When TaAgAl (#74) is calculated with DFT (r2SCAN), the volume is 16.3 Å³/atom. We ran hybrid DFT (HSE06) on AlW2Mo5 (I4/mmm) and found that its density of states within about 0.2 eV of the Fermi level is 0.501 states/eV per atom, its shear modulus (Hill average) is 117.1 GPa, its Young's modulus (Hill average) is 306.3 GPa, its elastic constant C11 is 435.2 GPa, its elastic constant C12 is 183.0 GPa and its elastic constant C13 is 194.7 GPa. When ordered Mg0.8Zn0.2Se (#160) is calculated with DFT (r2SCAN) (remark: without LO-TO splitting), the top optical phonon is 336 cm-1. We ran HISS on CaIr2SiGe (#107) (remark: without LO-TO splitting) and found that its top optical phonon is 419 cm-1. We ran hybrid DFT (HSE06) on Ca2In3GaTe8 (#6) and found that its lattice constant a is 6.738 Å, its lattice constant b is 11.59 Å, its lattice constant c is 6.817 Å, its density is 5.300 g/cm³, its mean distance to the nearest neighbour is 2.816 Å and its β of the conventional cell is 116.9 °. When KGeO6I (#149) (ε_[1-100] = +1.2%, uniaxial) is calculated with PBEsol0, the calculated band gap is 5.63 eV. We ran DFT (r2SCAN) on K2BaMo2O8 (#166) (ε_[1-100] = -1%, uniaxial) and found that its energy relative to the unstrained cell is 0.217 meV/atom and its uniaxial stress, positive in tension is -0.393 GPa. When Cs2AcLaSe4 (#10) is calculated with PET-MAD-S 1.6 (machine-learned potential), the bulk modulus is 32 GPa. When GaAl2N3 (#44) is calculated with r²SCAN+rVV10, the energy of formation is -1.34 eV/atom. We ran hybrid DFT (HSE06) on KLiTe (#129) and found that its calculated smallest direct gap is 3.265 eV. When magnesium telluride (#216) ((001)-plane biaxial strain: -0.8%) is calculated with DFT (r2SCAN), the lowest optical phonon at the zone centre (negative if imaginary) is 240.1 cm⁻¹, the mean lattice thermal conductivity at 300 K is 17.82 W/(m K), the lattice thermal conductivity across the c axis at 300 K is 17.37 W/(m K), the lattice thermal conductivity along the c axis at 300 K is 18.72 W/(m K) and the mean lattice thermal conductivity at 300 K with a single isotope of each element is 18.84 W/(m K). When Mn2W (C2/m) is calculated with hybrid DFT (HSE06), the net moment is 2.33 μB/atom.